First-principles data

At the HSE06+D3 level, Hf$_{2}$PtS$_{6}$ in P$\bar{3}$m1, No. 164 shows a frequency of the lowest Γ-point optical mode (negative values denote imaginary frequencies) of 16.53 cm^-1.
According to r2SCAN, K$_{4}$Na$_{2}$AsP in P$\bar{6}$m2, No. 187 has a frequency of the lowest Γ-point optical mode (negative values denote imaginary frequencies) of 60.54 cm^-1.
At the r2SCAN level, copper aluminium disulphide in P6$_{3}$/mmc, No. 194 (+2.4% uniaxial strain along [11-20]) shows a frequency of the lowest Γ-point optical mode (negative values denote imaginary frequencies) of 25.92 cm^-1, an average electronic part of the relative permittivity of 6.195 and a direction-averaged n(0) of 2.489. Experimentally, unstrained CuAlS2 (chalcopyrite, I-42d) has a refractive index of 2.4.
According to r2SCAN, MnAl$_{2}$Si in P6$_{3}$/mmc, No. 194 has a frequency of the lowest Γ-point optical mode (negative values denote imaginary frequencies) of 162.0 cm^-1.
At the r2SCAN level, Zn$_{2}$SnGeAs$_{4}$ in I$\bar{4}$, No. 82 shows a frequency of the lowest Γ-point optical mode (negative values denote imaginary frequencies) of 69.86 cm^-1.
At the PBEsol level, Tl$_{2}$H$_{2}$I$_{3}$Br in Fmm2, No. 42 (+0.5% biaxial strain in the (001) plane) shows a frequency of the lowest Γ-point optical mode (negative values denote imaginary frequencies) of 19.45 cm^-1.
At the PBEsol level, VAu in P2$_{1}$/m, No. 11 shows a frequency of the lowest Γ-point optical mode (negative values denote imaginary frequencies) of 39.49 cm^-1.
According to r2SCAN, Nb$_{3}$Au$_{2}$ in I4/mmm, No. 139 has a frequency of the lowest Γ-point optical mode (negative values denote imaginary frequencies) of 91.92 cm^-1.